Simulation summary

1. ordered AuBr₀.₅I₀.₅ (space group P4̄2₁m), +1% uniaxial strain along [110], other dimensions held: HSE06+D3(BJ) lowest optical-branch frequency at the BZ center (negative for an imaginary mode) 23.14 1/cm